Simulation summary

Formula; Symmetry; Method; Result; experiment
K5CuSb2; R-3m; sX-LDA; calculated energy gap 0.88 eV; -
YPd2Zn3; P6/mmm; r2SCAN+D3(BJ); formation energy per atom -0.67 eV per atom; -
VReSe2Te2; P-6m2; rev-vdW-DF2; V/N 22.8 Å3/atom; -
Zr; Fm-3m; PBEsol; K0 96 GPa; Zr (hcp, P63/mmc): bulk modulus = 89.8 GPa (polycrystal, 298 K)